When the point defect Sn_Si in tetragonal MoSi2 (molybdenum disilicide) (I4/mmm, No. 139) is calculated with LAK + defect scattering theory (remark: not checked against measurements; only the initial slope, as a whole at.% may add far less; may not be converged with the cell's size), the residual resistivity in the dilute limit (averaged over directions) is 1.59 μΩ cm per at.%.

We ran r2SCAN+rVV10 on MeOH adsorbed on Si(100)-(2×1), with one OH and one H on each dimer, and every OH on the same side of the row (intact molecule, surface coverage 0.85 nm^-2) and found that its shortest hydrogen bond (O-H···O, from the surface's H to the acceptor) is 1.65 Å, its largest change in O-H bond length on adsorption is 0.016 Å, its largest change in C-H bond length on adsorption is -0.007 Å and its largest change in C-O bond length on adsorption is 0.006 Å.

When the reaction O-H* + HfCl4 → O-HfCl3* + HCl at a full inhibitor layer of bis(dimethylamino)dimethylsilane (bound by SiMe2(NMe2)2 + H* → SiC4H12N* + C2H7N; 1.8 per nm²) on OH-terminated amorphous Al2O3 (7.2 OH nm⁻²) (surface cell area 1.11 nm², p = 10 Pa) is calculated with transition-state theory on rev-vdW-DF2//r2SCAN+rVV10 (remark: not checked against measurements; a lower path may exist; from a constrained structure, not a true saddle; one patch of a glass that a learned potential made; the separated products may be too high; the slab has a lower form; the top may be a constrained point on the way into the layer; with estimated vibrations), the log10 of the net rate per site in s⁻¹, ignoring competing reactions (150 °C) is 0.0, the log10 of the net rate per site in s⁻¹, ignoring competing reactions (250 °C) is -0.1 and the log10 of the net rate per site in s⁻¹, ignoring competing reactions (350 °C) is -0.1.

We ran r2SCAN+rVV10//rev-vdW-DF2 on the reaction RuF3* → RuF2* + F* on Ru(0001) (remark: this method puts whole depositions too far uphill) and found that its reaction energy (each species adsorbed separately) is 0.03 eV.

We ran LC-ωPBE-D3(BJ)/SMD//B3LYP-D4 with no outer waters and a literature proton hydration energy on the aqueous equilibrium [SiF3(OH)(H2O)] ⇌ [SiF3(OH)2]⁻ + H⁺ (remark: the same calculation in ωB97M-V/SMD missed its lab check; the method's mean absolute error on like measurements is 4.1 log units) and found that its pKa at 25 °C is -2.2.

When the decomposition of surface-bound MoOF to surface-bound MoO and fluorine adatom on Mo(110) is calculated with harmonic transition-state theory on RPBE//rev-vdW-DF2, the log10 of the forward rate constant in s⁻¹ (200 °C) is 2.8, the log10 of the forward rate constant in s⁻¹ (300 °C) is 4.5, the log10 of the forward rate constant in s⁻¹ (400 °C) is 5.7 and the log10 of the backward rate constant in s⁻¹ (300 °C, per site at unit coverages) is 11.0.

We ran RPBE//rev-vdW-DF2 on the surface reaction CH3N(C)CH2* → CH2N(C)CH2* + H* on the Ni-terminated δ-Ni2Si(100) surface (axes b < a < c) and found that its activation barrier from the adsorbed reactant is 1.08 eV.

We ran transition-state theory on HSE06-D3(BJ)//r2SCAN+rVV10 on tricarbonyl(trimethylenemethane)ruthenium adsorbed on a full inhibitor layer of acetylacetone (enol) (bound by Hacac + OH* → C5H7O2* + H2O; 3.3 per nm²) on OH-terminated amorphous HfO2 (6.7 OH nm⁻²) (surface cell area 1.19 nm², p = 10 Pa) (remark: not checked against measurements; one patch of a glass that a learned potential made; with estimated vibrations) and found that its log10 of the equilibrium fractional coverage by the intact molecule, ignoring reactions (250 °C) is -8.9.

When an O atom (bonded to 3 Ga; to 4 Ga without the defect; 3.35 Å from the defect) at interstitial H (charge +1; as a hydroxyl; nearest metals Ga at 2.5 Å, Ga at 2.6 Å, Ga at 2.6 Å, Ga at 3.2 Å and Ga at 3.3 Å) in glassy Ga2O3 is calculated with r2SCAN (remark: not checked against measurements; a learned potential made the glass; without the cell's charged background, about 0.2 eV higher per unit of positive charge; with the core hole its sign may differ), the initial-state O 1s binding-energy shift (relative to its element's mean in the defect-free film) is -0.16 eV and the initial-state O 1s binding-energy shift (relative to the same atom without the defect) is -0.11 eV.

We ran ωB97X-D3(BJ) on gaseous ZnMeBr⁻ (doublet, anion of: bromo(methyl)zinc) and found that its Hirshfeld charge on the Zn atom is -0.04 e, its Hirshfeld charge on the methyl ligand is -0.40 e, its Hirshfeld charge on the Br atom is -0.56 e, its Hirshfeld spin population on the Zn atom is 0.75, its Hirshfeld spin population on the methyl ligand is 0.17 and its Hirshfeld spin population on the Br atom is 0.08.

When an In atom (bonded to 5 O and 1 H; to 6 O without the defect; 2.40 Å from the defect) at interstitial H (charge -1; as H on metal; nearest metals Zn at 1.6 Å, In at 1.9 Å, In at 2.4 Å, In at 3.1 Å and In at 3.2 Å) in amorphous In-Ga-Zn-O (In:Ga:Zn = 4:2:3) is calculated with HSE06 on r2SCAN geometries (remark: such values missed their lab check, which had only other elements; a learned potential made the glass; usually not the lowest form at this charge; includes a lasting rearrangement of the glass), the quadrupole coupling C_Q of ¹¹⁵In is -224 MHz.

When CHC(C)C* → CCC* + CH* on Ni(111) is calculated with rev-vdW-DF2 (remark: not checked against measurements), the reaction energy (each species adsorbed separately) is -0.46 eV.